Computed values

Within B2GP-PLYP-D3(BJ)//ωB97X-D3(BJ), the gas-phase dissociation IrCp(thf) → Ir(thf) + Cp (thf: tetrahydrofuran) (remark: not checked against measurements; includes a large, rough spin-orbit shift; a ground state's spin is unsure) is found to have a dissociation energy at 0 K of 3.73 eV.
Butylphosphonic acid adsorbed on amorphous SiO2 with 4.1 OH per 100 Å² of surface (1.45 nm² surface unit cell) was studied in r²SCAN+rVV10 (remark: not checked against measurements; one patch of a glass that a learned potential made; the slab has a lower form), where its molecular E_ads, negative for exothermic adsorption equals -1.62 eV.